Rh2CrSn (I4/mmm), (101)-oriented surface, terminated by half a plane of Cr, with Rh beneath; r2SCAN; on-site magnetic moment μ of the outermost Cr atoms 3.68 μB
Sr2YbReO6 (Fm-3m), (111)-oriented surface, terminated by half a plane of Yb, with SrO3 beneath; r2SCAN; on-site magnetic moment μ of the outermost Yb atoms 0.29 μB; on-site magnetic moment μ of the outermost Re atoms 0.51 μB
Zr3(AsO4)4(O2)2 (P-1), (1-11) surface, ending in O (out of 3 O) over 2 O (out of 3 O) and O; r2SCAN; on-site magnetic moment μ of the outermost O atoms 0.64 μB
rubidium nickel tribromide (RbNiBr3) (P63/mmc), (10-10)-oriented surface, RbBr-terminated, with 2 Br beneath; r2SCAN+U+rVV10; on-site magnetic moment μ of the outermost Ni atoms 1.63 μB
FeHC5O4 (C2/m), (11-1) surface, ending in O over FeHC; r2SCAN; on-site magnetic moment μ of the outermost Fe atoms 3.25 μB
MnFeGa (Pnma), (101)-oriented surface, Ga-terminated, with Mn beneath; r2SCAN; on-site magnetic moment μ of the outermost Mn atoms 3.81 μB; on-site magnetic moment μ of the outermost Fe atoms 2.91 μB
Co2ZrAl (Fm-3m), (100)-oriented surface, terminated by half a plane of Co, with ZrAl beneath; r2SCAN; on-site magnetic moment μ of the outermost Co atoms 1.38 μB
FeNi3 (P63/mmc), (10-11)-oriented surface, terminated by 2 Ni, with FeNi beneath; r2SCAN; on-site magnetic moment μ of the outermost Ni atoms 0.89 μB; on-site magnetic moment μ of the outermost Fe atoms 3.20 μB
Mn2Sn3O8 (C2/m), (110)-oriented surface, O-terminated, with O and Mn beneath; r2SCAN+U; on-site magnetic moment μ of the outermost Mn atoms 3.97 μB
double perovskite bismuth nickel manganese oxide (P21/c), (010)-oriented surface, O-terminated, with O beneath; r2SCAN+U; on-site magnetic moment μ of the outermost Ni atoms 1.57 μB; on-site magnetic moment μ of the outermost Mn atoms 2.57 μB
Ta8Fe (I4/mmm), (100)-oriented surface, terminated by 3 Ta, with Ta2Fe beneath; r2SCAN; on-site magnetic moment μ of the outermost Fe atoms 1.99 μB
CrNiP (Pnma), (210)-oriented surface, P-terminated, with Cr beneath; r2SCAN; on-site magnetic moment μ of the outermost Cr atoms 3.12 μB
BaFe2(P2O7)2 (P-1), (001)-oriented surface, O-terminated, with PO beneath; r2SCAN+U; on-site magnetic moment μ of the outermost Fe atoms 3.98 μB
NdMnPO (P4/nmm), (102) surface, ending in MnO over P; r2SCAN (remark: 4f moments left out); on-site magnetic moment μ of the outermost Mn atoms 3.92 μB
Fe2Al3 (I4/mmm), (001) surface, ending in Al over Fe; r2SCAN; on-site magnetic moment μ of the outermost Fe atoms 1.66 μB
Ti3P (P42/n), (110) surface, ending in 2 Ti over TiP; r2SCAN; on-site magnetic moment μ of the outermost Ti atoms 0.66 μB
LaCuMgFeO6 (Pc), (010) surface, ending in 2 O over MgO; r2SCAN; on-site magnetic moment μ of the outermost Fe atoms 2.23 μB; on-site magnetic moment μ of the outermost Cu atoms 0.45 μB
YMg2Co (P-1), (010)-oriented surface, Y-terminated, with MgCo beneath; r2SCAN; on-site magnetic moment μ of the outermost Co atoms 1.28 μB
Ni3Ir2 (R-3m), (01-15)-oriented surface, Ni3Ir2-terminated, with Ni3Ir2 beneath; r2SCAN; on-site magnetic moment μ of the outermost Ni atoms 0.93 μB; on-site magnetic moment μ of the outermost Ir atoms 0.44 μB
Cs2KCoF6 (Immm), (101)-oriented surface, terminated by half a plane of K, with Cs beneath; r2SCAN+U; on-site magnetic moment μ of the outermost Co atoms 3.12 μB
Nd3ReO7 (Cmcm), (101)-oriented surface, terminated by half a plane of O, with O and O beneath; r2SCAN (remark: 4f moments left out); on-site magnetic moment μ of the outermost Re atoms 0.21 μB
Cu2UO2(PO4)2 (C2/m), (100)-oriented surface, terminated by half a plane of Cu, with 2 O beneath; r2SCAN; on-site magnetic moment μ of the outermost Cu atoms 0.64 μB
FeCrO3 (R-3), (0001)-oriented surface, Fe-terminated, with 3 O beneath; r2SCAN+U; on-site magnetic moment μ of the outermost Fe atoms 3.54 μB; on-site magnetic moment μ of the outermost Cr atoms 2.25 μB
MnCo6Al5 (Cmmm), (010)-oriented surface, Co2Al2-terminated, with MnCo2Al beneath; r2SCAN; on-site magnetic moment μ of the outermost Co atoms 1.30 μB; on-site magnetic moment μ of the outermost Mn atoms 3.09 μB
delafossite EuCuO2, (0001)-oriented surface, terminated by half a plane of Cu, with O beneath; r2SCAN; on-site magnetic moment μ of the outermost Eu atoms 6.13 μB
MoCo3Al2 (P4/mmm), (103)-oriented surface, MoCo3Al2-terminated, with MoCo3Al2 beneath; r2SCAN; on-site magnetic moment μ of the outermost Co atoms 1.63 μB
Mg4MnTe4Se (I-4), (210)-oriented surface, Mg-terminated, with Mg2MnTe4Se beneath; r2SCAN+rVV10; on-site magnetic moment μ of the outermost Mn atoms 4.41 μB
GdSnO (P4/nmm), (100)-oriented surface, GdSnO-terminated, with GdSnO beneath; r2SCAN; on-site magnetic moment μ of the outermost Gd atoms 6.80 μB
Fe3Co4Ge2 (P-3m1), (10-10)-oriented surface, FeCoGe-terminated, with FeCo2 beneath; r2SCAN; on-site magnetic moment μ of the outermost Fe atoms 3.06 μB; on-site magnetic moment μ of the outermost Co atoms 1.76 μB
MnFeO(BO3) (Pnma), (210)-oriented surface, terminated by 3 O, with O beneath; r2SCAN+U; on-site magnetic moment μ of the outermost O atoms 0.15 μB; on-site magnetic moment μ of the outermost Mn atoms 4.08 μB; on-site magnetic moment μ of the outermost Fe atoms 3.86 μB
CoBi3 (P21/c), (010) surface, ending in Bi over 2 Bi; r2SCAN+rVV10; on-site magnetic moment μ of the outermost Co atoms 0.63 μB
SrMnO(BO3) (Pnma), (001)-oriented surface, B-terminated, with 2 O beneath; r2SCAN+U; on-site magnetic moment μ of the outermost Mn atoms 3.24 μB